Computed values

YSbS3 (P2_1/m) / HSE06+SOC / S (undoped, highest-σ direction, 900 K) -386 μV/K / 900 K undoped thermopower along the axis of second-highest σ 782 μV/K / 900 K undoped thermopower along the axis of third-highest σ 258 μV/K